r2SCAN meta-GGA run on Ba1 Cl6 Mg2 in P3̄1m finished: magnetic moment = 0.00 μB per atom
r2SCAN meta-GGA run on Ta2Ni4Ir3Al6 in R3m finished: magnetic moment = 0.00 μB per atom
r2SCAN meta-GGA run on Cs2 Ge3 Ir2 Pt1 in Cmcm finished: magnetic moment = 0.00 μB per atom
r2SCAN meta-GGA run on Ca2Bi2O7 in P3121 finished: magnetic moment = 0.00 μB per atom
r2SCAN meta-GGA run on As3 Cu1 Si3 Sn1 in Cm finished: magnetic moment = 0.00 μB per atom
HSE06 hybrid DFT run on La2O2(SeO4) in C2/c finished: magnetic moment = 0.00 μB per atom
r2SCAN+rVV10 run on Sn9 Te10 in P4/mmm finished: magnetic moment = 0.00 μB per atom
r2SCAN meta-GGA run on Ga4 Ir1 Sr1 in Pmma finished: magnetic moment = 0.00 μB per atom
HSE06 hybrid DFT run on Zr2N2Se in Immm finished: magnetic moment = 0.00 μB per atom
r2SCAN meta-GGA run on Ag4 Br7 Cl1 Zn2 in P4̄3m finished: magnetic moment = 0.00 μB per atom
r2SCAN meta-GGA run on LiCuMgSiSe2S2 in P-421m finished: magnetic moment = 0.00 μB per atom
r2SCAN+rVV10 run on Ge2 Li4 Se6 Te1 Zn1 in Cc finished: magnetic moment = 0.00 μB per atom
r2SCAN+rVV10 run on C2 K1 Pr3 Te3 in C222₁ (remark: 4f moments left out) finished: magnetic moment = 0.00 μB per atom
HSE06 hybrid DFT run on La7 O48 Sb9 Ti8 in P3 finished: magnetic moment = 0.00 μB per atom
r2SCAN meta-GGA run on BaTa₂O₆ (barium metatantalate) in Pbam finished: magnetic moment = 0.00 μB per atom
DFT (PBEsol) run on ZrTa2C3 in C2/m finished: magnetic moment = 0.00 μB per atom
r2SCAN meta-GGA run on Pt1 Ru3 Ti4 in Pmmm finished: magnetic moment = 0.00 μB per atom
r2SCAN+rVV10 run on Ag1 Cs1 in Fm3̄m finished: magnetic moment = 0.00 μB per atom
r2SCAN meta-GGA run on PdSn2 in Fm-3m finished: magnetic moment = 0.00 μB per atom
r2SCAN meta-GGA run on H1 Li11 N4 in P6₃mc finished: magnetic moment = 0.00 μB per atom
r2SCAN meta-GGA run on Al2 Au2 La1 in P4/nmm finished: magnetic moment = 0.00 μB per atom
optB86b-vdW run on GaCl₃ (gallium trichloride) in P2₁/c finished: magnetic moment = 0.00 μB per atom
optB86b-vdW run on Au2 Nb3 in I4/mmm finished: magnetic moment = 0.00 μB per atom
r2SCAN meta-GGA run on Fe1 V3 in Fm3̄m finished: magnetic moment = 0.17 μB per atom
r2SCAN meta-GGA run on Ge1 Pd3 in Pnma finished: magnetic moment = 0.00 μB per atom
HSE06 hybrid DFT run on Ba1 Cu1 Ho1 Te3 in Cmcm (remark: 4f moments left out) finished: magnetic moment = 0.00 μB per atom
HSE06 hybrid DFT run on MgAl₂S₄ (magnesium thioaluminate) in Pnma finished: magnetic moment = 0.00 μB per atom
r2SCAN meta-GGA run on Bi1 Cs1 O6 Ra1 Te1 in P4/nmm finished: magnetic moment = 0.00 μB per atom
r2SCAN+rVV10 run on Na21Sr2O(CN2)11(NH2) in Cm finished: magnetic moment = 0.00 μB per atom
r2SCAN meta-GGA run on B1 Ca2 H1 N2 in Pnma finished: magnetic moment = 0.00 μB per atom
r2SCAN meta-GGA run on Hg1 O14 Pb3 Ru4 in R3̄m finished: magnetic moment = 0.00 μB per atom
r2SCAN+rVV10 run on Cs1 O4 Rb1 Sc2 in P6̄m2 finished: magnetic moment = 0.00 μB per atom